{"compound": "CsMn2Sb2", "space_group": "I4/mmm, #139", "method": "DFT (PBE)", "magnetization M [Bohr magnetons per atom]": 0.00}
{"compound": "Na3AuSe2", "space_group": "R-3c, #167", "method": "r2SCAN meta-GGA", "average volume per atom [A^3/atom]": 25.8}
{"compound": "CsPbBiF6", "space_group": "P-1, #2", "system": "gap: HSE06, wavelength: 589, thickness: 500", "method": "r²SCAN with independent particles and HSE06's gap, at long wavelengths", "independent-particle refractive index in the long-wavelength limit": 1.68, "independent-particle birefringence Δn in the long-wavelength limit": 0.010}
{"compound": "Cs2KGaAs2", "space_group": "Ibam, #72", "method": "rev-vdW-DF2", "average volume per atom [A^3/atom]": 34.5}
{"compound": "Mn3Se2S4", "space_group": "P3m1", "method": "r²SCAN+rVV10", "remark": "the magnetic order is undecided", "highest magnetic moment on any atom [μB]": 3.10, "saturation magnetic polarisation J_s [T]": 0.61, "absolute spin polarisation at the Fermi level [%]": 97, "energy of the lowest non-ferromagnetic order relative to the ferromagnetic state [meV per magnetic atom]": 1}
{"compound": "LiSnBi", "space_group": "F-43m, #216", "method": "r2SCAN meta-GGA", "formation energy from the elements [eV per atom]": -0.16}
{"compound": "FeSbOF6", "space_group": "Ima2, #46", "method": "r²SCAN+U", "average volume per atom [A^3/atom]": 15.8}
{"compound": "Tm5Ag12In3", "space_group": "R-3m", "system": "no spin", "method": "DFT (PBE)", "bulk modulus B_0 [GPa]": 80}
{"compound": "Nb3Se2I4", "space_group": "Cc", "method": "r²SCAN+rVV10", "formation energy from the elements [eV per atom]": -0.73}
{"compound": "CoCrO(PO4)", "space_group": "C2/c, #15", "system": "transition: Néel", "method": "r²SCAN+U fit to orders, mean field", "mean-field Néel temperature T_N from energy mapping [K]": 122}
{"compound": "ThSe3", "space_group": "P21/m", "experiment": "density 6.69 g/cm³ (ZrSe3 type, directly measured, not X-ray)", "method": "rev-vdW-DF2", "mass density [g/cm3]": 6.74, "formation energy ΔE_cp relative to the most competing phases [meV per atom]": 39}
{"compound": "Li4ScSbO6", "space_group": "C2", "method": "r2SCAN meta-GGA", "clamped-ion permittivity ε_∞ computed with the r2SCAN functional": 3.45}
{"compound": "CsAuTe", "space_group": "Cmcm, #63", "method": "HSEsol", "calculated smallest direct band-gap energy E_g,dir [eV]": 2.50, "mass density [g/cm3]": 6.07, "formation energy ΔE_cp relative to the most competing phases [meV per atom]": 27}
{"compound": "Cs2AuScBr6", "space_group": "I4/mmm, #139", "method": "HSE06 hybrid DFT", "calculated bandgap energy [eV]": 2.81}
{"compound": "Cs2BeS2", "space_group": "Ibam", "method": "HSEsol", "average volume per atom [A^3/atom]": 28.5}
{"compound": "Hf2TiCo4NiB2", "space_group": "P4/mbm, #127", "method": "r2SCAN meta-GGA", "magnetization M [Bohr magnetons per atom]": 0.32}
{"compound": "CaBr2", "space_group": "I4_1/amd, #141", "method": "r²SCAN+rVV10", "calculated bandgap energy [eV]": 5.06}
{"compound": "MnRuAl2", "space_group": "Fm-3m, #225", "method": "r2SCAN meta-GGA", "bulk modulus B_0 [GPa]": 152}
{"compound": "Na3BO3", "space_group": "P6_3/m, #176", "method": "r2SCAN meta-GGA", "mass density [g/cm3]": 2.53, "formation energy ΔE_cp relative to the most competing phases [meV per atom]": 31}
{"compound": "NiAs-type FeN", "space_group": "P6_3/mmc, #194", "system": "double counting: fixed, kelvin: 600", "method": "PBEsol+DMFT at 600 K with a fixed double counting", "magnetic-ion PDOS normalized to the total DOS at the poorer DMFT gap edge (0 when the gap is absent or determined by a wide band) [%]": 0.0, "DMFT lasting moment m averaged over the Fe sites [μB]": 1.6}
{"compound": "RhPtGe", "space_group": "Pnma, #62", "method": "r2SCAN meta-GGA", "modulus of elasticity in shear [GPa]": 56, "Young's modulus E [GPa]": 155}
{"compound": "CrVO3", "space_group": "R-3, #148", "method": "DFT (PBE)", "mass density [g/cm3]": 5.08, "atomisation energy per atom [eV per atom]": 5.89, "electronic density of states at the Fermi level N(E_F) [per eV per atom]": 0.39}
{"compound": "Ba2GeP4", "space_group": "I-42d", "method": "r2SCAN meta-GGA", "formation energy from the elements [eV per atom]": -0.87}
{"compound": "NaLiAl2Te4", "space_group": "I-4, #82", "method": "HSE06 hybrid DFT", "magnetization M [Bohr magnetons per atom]": 0.00}